SrTiO3–CaTiO3 perovskite superlattice with (001) orientation, period of 1 + 1 cation planes, relaxed to zero stress
functional: DFT (LDA)
remark: not checked against measurements
energy relative to 0.5 perovskite SrTiO3 + 0.5 perovskite CaTiO3: 69.3 meV per formula unit